DFT results

Calculations on BaCu2GeS3Se (P1) ((100) in-plane biaxial strain of +2%) with PBEsol (remark: without LO-TO splitting) yield a highest zone-center phonon of 377 cm⁻¹.